DFT results

Calculations on Nb₆Si₃S₃Te₂Se in P31m with SCAN+rVV10 (remark: doubtful: it includes the strain energy of another functional's geometry) yield an enthalpy of mixing ΔH_mix from the P3m1 end members Nb₂SiSTe and Nb₂SiSSe of 1.199 meV atom⁻¹.